1. a-HfO2 with a surface OH coverage of 6.7 per nm², reaction O-H* + Hf(MeCp)2Me2 → O-Hf(MeCp)2Me* + CH4 (Hf(MeCp)2Me2 = dimethylbis(methylcyclopentadienyl)hafnium) at a full inhibitor layer of acetylacetone (enol) (bound by Hacac + OH* → C5H7O2* + H2O; 3.3 per nm²), less one molecule per cell,, lateral cell area 1.19 nm², under 10 Pa of gas: transition-state theory on HSE06-D3(BJ)//r2SCAN+rVV10 (remark: not checked against measurements; a surface atom is drawn up, over an unknown barrier; an unconfirmed saddle; one patch of a glass that a learned potential made; with estimated vibrations) Arrhenius activation energy at 250 °C, relative to the adsorbed state 1.83 eV, common logarithm of the forward reaction rate coefficient (per second, from the adsorbed state) at 250 °C -6.4, log kb (base 10, backward reaction, s⁻¹) at 250 °C -10.9, log10 of the reaction probability per surface collision at 250 °C -18.1
2. bare Ru(0001), reaction [C2H3O2]* + CoCp2 → C5H5* + [C2H3O2]Co(C5H5)* (CoCp2 = bis(cyclopentadienyl)cobalt) at a full inhibitor layer of acetic acid (bound by AcOH → C2H3O2* + ½ H2; 7.6 per nm²), 1.57 nm² cell, gas at 10 Pa: transition-state theory on optB88-vdW//r2SCAN+rVV10 (remark: not checked against measurements; from a constrained structure, not a true saddle; with estimated vibrations) Arrhenius activation energy at 250 °C, relative to the adsorbed state 5.28 eV, common logarithm of the forward reaction rate coefficient (per second, from the adsorbed state) at 250 °C -39.2, log10 of the reaction probability per surface collision at 250 °C -52.4
3. methylated amorphous SiO2 (a model of SiOCH), with 2.8 Si-CH3 and 1.4 OH per nm², carrying the product of O-H* + WCl5 → O-WCl4* + HCl, reaction WCl4* + H2 → WHCl3* + HCl, 1.45 nm² cell, gas at 10 Pa: transition-state theory on r2SCAN+rVV10 (remark: not checked against measurements; one patch of a glass that a learned potential made; the reference surface relaxed to a lower form; the slab may have a lower form) Arrhenius activation energy at 250 °C, relative to the adsorbed state 0.91 eV, log10 of the prefactor of the reaction from the adsorbed state in s⁻¹ at 250 °C 9.0, common logarithm of the forward reaction rate coefficient (per second, from the adsorbed state) at 250 °C 0.3, log kb (base 10, backward reaction, s⁻¹) at 250 °C 9.7, Arrhenius desorption energy E_des of the gaseous product, T = 250 °C 0.28 eV, log10 of the frequency factor for desorption of the gaseous product in s⁻¹ at 250 °C 14.7
4. bare TiN(100), reaction RuCpEt(CO)2 → Ru(C5H5)(CO)2* + Et* (RuCpEt(CO)2 = dicarbonyl(cyclopentadienyl)(ethyl)ruthenium) at a full inhibitor layer of bis(dimethylamino)dimethylsilane (bound by SiMe2(NMe2)2 → SiC4H12N* + C2H6N*; 1.1 per nm²), 1.78 nm² cell, gas at 10 Pa: transition-state theory on optB88-vdW//r2SCAN+rVV10 (remark: not checked against measurements; its electronic state is in doubt; other bonds change too; the inhibitors move aside, over an unknown barrier; with estimated vibrations) Arrhenius activation energy at 250 °C, relative to the adsorbed state 1.61 eV, common logarithm of the forward reaction rate coefficient (per second, from the adsorbed state) at 250 °C -0.6, log kb (base 10, backward reaction, s⁻¹) at 250 °C 4.1, log10 of the forward rate per site in s⁻¹ at 250 °C, ignoring the reverse reaction -6.0
5. bare Cu(111), reaction Si(OH)(OtBu)3 → C12H27O4Si* + H* (by O-H scission; Si(OH)(OtBu)3 = tris(tert-butoxy)(hydroxy)silane), 1.48 nm² cell, gas at 10 Pa: transition-state theory on optB88-vdW//r2SCAN+rVV10 (remark: r2SCAN+rVV10 missed its lab check on sticking probabilities) Arrhenius activation energy at 250 °C, relative to the adsorbed state 0.82 eV, common logarithm of the forward reaction rate coefficient (per second, from the adsorbed state) at 250 °C 4.8, log kb (base 10, backward reaction, s⁻¹) at 250 °C 2.3, log10 of the reaction probability per surface collision at 250 °C -2.3
6. amorphous Al2O3 with 7.2 × 10¹⁴ F atoms/cm², reaction F* + MoCl5 → Cl* + MoFCl4, lateral cell area 1.11 nm², under 10 Pa of gas: transition-state theory on r2SCAN+rVV10 (remark: this method missed its lab check on sticking probabilities; includes a rearrangement of the surface; one patch of a glass that a learned potential made; other bonds change too; the adsorbed molecule has a nearly broken bond; the slab has a lower form; with estimated vibrations) Arrhenius activation energy at 250 °C, relative to the adsorbed state 0.33 eV, log10 of the prefactor of the reaction from the adsorbed state in s⁻¹ at 250 °C 12.1, common logarithm of the forward reaction rate coefficient (per second, from the adsorbed state) at 250 °C 8.9, log10 of the forward rate per site in s⁻¹ at 250 °C, ignoring the reverse reaction 4.1
7. W(110) (clean surface), reaction Hf(NMe2)4 → C8H23HfN4* + H* (by C-H scission; Hf(NMe2)4 = tetrakis(dimethylamido)hafnium) at a full inhibitor layer of benzoic acid (bound by PhCOOH → C7H5O2* + ½ H2; 2.0 per nm²), less one molecule per cell,, lateral cell area 1.48 nm², under 10 Pa of gas: transition-state theory on rev-vdW-DF2//r2SCAN+rVV10 (remark: not checked against measurements; with estimated vibrations) Arrhenius activation energy at 250 °C, relative to the adsorbed state 0.27 eV, common logarithm of the forward reaction rate coefficient (per second, from the adsorbed state) at 250 °C 10.5, log kb (base 10, backward reaction, s⁻¹) at 250 °C 8.5, log10 of the reaction probability per surface collision at 250 °C 0.0